Formula; Case; Functional; Remark; Result
hydroxylated m-ZrO2(-111) with 4.5 bridging OH/nm²; "reaction [C4H10O3P]H* + Ru(EtCp)2 → [C4H10O3P]Ru(EtCp)* + EtCpH (Ru(EtCp)2 = bis(ethylcyclopentadienyl)ruthenium) at a full inhibitor layer of butylphosphonic acid (bound by BuPO3H2 + OH* → PC4H10O3* + H2O; 4.5 per nm²), less one molecule per cell,, cell footprint 1.33 nm², gas pressure set to 10 Pa"; transition-state theory on optB88-vdW//r2SCAN+rVV10; "not checked against measurements; from a constrained structure, not a true saddle; the reference layer relaxed to a lower form; with estimated vibrations"; "Arrhenius activation energy of the reaction from the adsorbed state at 250 °C 2.78 eV; log k (base 10, k in s⁻¹) for the surface reaction from the adsorbed state at 250 °C -14.3; log10(k_−1/s⁻¹) for the reverse step at 250 °C 2.5; log10 of the reaction probability at 250 °C -21.1"
the gas-phase dissociative electron attachment e⁻ + FCN → CF⁻ + N; parent molecule: cyanogen fluoride; PBE0-D3(BJ)//ωB97X-D3(BJ); not checked against measurements; thermodynamic threshold energy at 0 K 6.69 eV
gaseous Mo(O)H2; name: dihydridooxomolybdenum; r2SCAN-D4//ωB97X-D3(BJ); the singlet is spin-contaminated, so the true gap is probably about twice this; electronic energy difference (singlet minus triplet) 0.23 eV
CH2 on the 2×1 reconstructed Si(100) surface terminated by one H per dimer atom; coverage 0.85 per nm², reacted: CH3 (with H from the surface, on Si); r2SCAN+rVV10; "not checked against measurements; other products may be lower"; energy of reactive adsorption from the gas phase, negative for exothermic adsorption -4.76 eV